First-principles data

With r²SCAN, we obtain for the Σ53 (950)[001] symmetric tilt grain boundary in bcc Mo a nearest-neighbor Mo-Mo distance (shortest) of 2.42 Å.